Calculated properties

At the hybrid DFT (HSE06) level, a neutral Ag vacancy (next to 10 Ag and 2 Sn) in Ag7Sn in Fm-3m (32-atom cell) shows an electronic DOS in a window of about ±0.4 eV centered on the Fermi energy of 0.250 states/eV per atom.
At the DFT (r2SCAN) level, the cubic ScAuCuGa(110) surface in F4̄3m (film thickness 6.7 Å) shows an electronic DOS in a window of about ±0.2 eV centered on the Fermi energy of 0.459 states/eV per atom.
At the HISS level, the tetragonal Ni₄Al(001) surface in I4/m (film thickness 3.5 Å) shows an electronic DOS in a window of about ±0.2 eV centered on the Fermi energy of 0.595 states/eV per atom.
At the HSE06+D3(BJ) level, Sb substituting for Se in GaPSe4 in P-42c (1 in 32) shows a calculated widest DOS gap near the Fermi level EF of 0.972 eV, a calculated occupied-unoccupied gap of 0.898 eV, a total spin magnetic moment of the cell of 1 Bohr magnetons and a largest local spin magnetic moment μ_spin of 0.169 Bohr magnetons.
At the r²SCAN+SOC level, W_Mo in monoclinic Zr₆MoAg in C2/m (sublattice concentration 1/4) (remark: doubtful: it includes the strain energy of another functional's geometry) shows an energy of substitution of 0.50 eV.
At the hybrid DFT (HSE06) level, the monoclinic PbAl₂TiO₆(001) surface in C2/c (film thickness 8.3 Å) shows a calculated energy gap of 3.59 eV.
According to PBEsol+DMFT, the rhombohedral Ti₂W₃(0001) surface in R3̄m (film thickness 4.6 Å) has a calculated energy gap of 0.00 eV.
At the Stillinger-Weber (force field) level, monoclinic Cd₅HgS₅Se in Pm shows a cell volume per atom of 25.3 A^3/atom.
According to DFT-PBEsol, tetragonal CoPtNi₃ in I4mm has a cell volume per atom of 11.5 A^3/atom.
At the HISS+SOC level, monoclinic SrV₂O₆ (strontium metavanadate) in C2/m shows an electron effective mass m* of 1.89 mₑ.
At the MACE-MPA-0 (machine-learned potential) level, RuCo8 in I4/mmm shows a c44 of 141.6 GPa, a max. Γ phonon freq. (computed cell) of 226.5 1/cm, a polycrystalline Poisson's ratio ν (Hill average) of 0.276, a longitudinal sound velocity vl (polycrystalline) of 6.061 km/s, a transverse elastic wave velocity in the polycrystal of 3.374 km/s and a Debye temperature derived from elastic moduli of 498.3 K.
According to BEEF-vdW, a (010) film of Ag2Cu2TeO6 (about 9 Å thick (on the ordered crystal's own axes), with Co for the outermost Cu) (remark: doubtful: the run may have ended in a false, metastable or unconverged electronic or spin state) has a magnetic moment of 0.27 μB per atom.
At the GAM level, V_Ba× (8-fold site) in orthorhombic Ba₂SiSe₄ in Ama2 (simulation box of 28 atoms) (remark: doubtful: the moment doesn't fit the electron count, so bands are partly filled on this k-mesh) shows a total spin magnetic moment of the cell of 1.84 Bohr magnetons and a largest local spin magnetic moment μ_spin of 0.191 Bohr magnetons.
At the PET-OMat-S (machine-learned potential) level, V_Ag× in tetragonal HfAuAg in I4mm (27-atom supercell, referenced to the pure elements) shows a defect formation enthalpy ΔHf of 1.06 eV.
At the r²SCAN+SOC level, BaCaAu10 in Pmmm shows an electronic DOS in a window of about ±0.4 eV centered on the Fermi energy of 0.350 states/eV per atom.
At the WC level, TiTaCr4 in F-43m shows an electronic DOS in a window of about ±0.4 eV centered on the Fermi energy of 0.790 states/eV per atom.
At the DFT-PBEsol level, V_Ni× (next to 4 Co, 4 Ni and 4 Pt) in tetragonal FeCo₂PtNi₄ in P4mm (32-atom supercell, referenced to the pure elements) shows a defect formation enthalpy ΔHf of 1.61 eV.
At the r²SCAN+D3(BJ)-ATM level, a neutral Rh-on-Mg antisite in MgZrRhAl in F-43m (32-atom cell) shows a total spin magnetic moment of the cell of 1 Bohr magnetons and a largest local spin magnetic moment μ_spin of 0.448 Bohr magnetons.
According to TM, trigonal Cu₉Co₂Sb in P3̄m1 (remark: not the ground state; doubtful: it includes the strain energy of another functional's geometry) has an energy relative to the composition-weighted average of Cu₃Sb and Cu₃Co in their Pm3̄m forms of 20.42 meV per atom.
According to HISS+SOC, the orthorhombic BaSrMgAs₂(110) surface in Cmc2₁ (film thickness 13.1 Å) has an E_vac − E_CBM of 1.69 eV.
At the optB88-vdW level, the orthorhombic VNbO₄(010) surface in Cmm2 (film thickness 10.0 Å) shows a calculated energy gap of 0.00 eV.
According to HISS, triclinic H₃Sn₂PCO₃Cl₂ in P1̄ has a calculated widest DOS gap near the Fermi level EF of 4.575 eV and a calculated occupied-unoccupied gap of 4.575 eV.
According to DFT-PBEsol, V_O× (site 2 of 2) in rhombohedral Mn₃WO₆ in R3 (40-atom supercell, referenced to the pure elements) has a defect formation enthalpy ΔHf of 4.70 eV.
According to MS-B86bl, Zr4IrPt7Ag4 in Immm (middle pair) has an electronic DOS in a window of about ±0.4 eV centered on the Fermi energy of 0.368 states/eV per atom.